Simulation summary

Within PBE, Mo₄CrNiP₆ in C2/m is found to have a lattice constant a of 13.44 Å, a lattice constant b of 3.216 Å, a lattice constant c of 8.418 Å and a β of the conventional cell of 111.8 °.